Simulation summary

monoclinic HfO<sub>2</sub>(010) slab contacted on both sides by TiN(001), with a surplus of 3.7 O atoms nm⁻², Hf atom (bonded to 7 O at 2.15 to 2.28 Å and 1 N at 2.19 Å; bonded to the added N; 3.1 Å into the monoclinic HfO2(010) from the electrode's outer plane) at N on O's site (2.1 Å into the monoclinic HfO2(010) from the electrode's outer plane) in a stack by LAK ΔSCF on r2SCAN geometries (remark: atoms' shifts narrowly missed their lab check; one small model of the interface; the oxide's binding energies are probably too high) → Hf 4f XPS binding energy difference (solid vs. Fermi level minus gas-phase HfF<sub>4</sub> vs. vacuum level) -8.14 eV
monoclinic HfO<sub>2</sub>(010) film with W(110) top and bottom electrodes and 5.6 × 10¹⁴ cm⁻² of extra oxygen, Hf atom (bonded to 6 O at 2.06 to 2.25 Å and 1 H at 2.15 Å; bonded to the added H; 2.7 Å into the monoclinic HfO2(010) from the electrode's outer plane) at interstitial H (1.3 Å outside the electrode's outer plane) in a stack by r2SCAN ΔSCF (remark: atoms' shifts narrowly missed their lab check; one small model of the interface; a final state screened by an electron from the metal, up to 1 eV under the poorly screened one; the oxide's binding energies are probably too high) → Hf 4f XPS binding energy difference (solid vs. Fermi level minus gas-phase HfF<sub>4</sub> vs. vacuum level) -8.92 eV
W(001)/o-Hf<sub>0.5</sub>Zr<sub>0.5</sub>O<sub>2</sub>/W(001) capacitor, Hf atom (bonded to 4 O at 2.08 to 2.29 Å and 2 W at 3.04 to 3.12 Å; 2.2 Å from the defect's centre; 2.4 Å into the orthorhombic Hf0.5Zr0.5O2 from the electrode's outer plane that the polarization points towards) at an O vacancy (2.0 Å into the orthorhombic Hf0.5Zr0.5O2 from the electrode's outer plane that the polarization points towards) in a stack by PBEsol ΔSCF on r2SCAN geometries (remark: atoms' shifts narrowly missed their lab check; one small model of the interface; a final state screened by an electron from the metal, up to 1 eV under the poorly screened one; the oxide's binding energies are probably too high) → Hf 4f XPS binding energy difference (solid vs. Fermi level minus gas-phase HfF<sub>4</sub> vs. vacuum level) -9.21 eV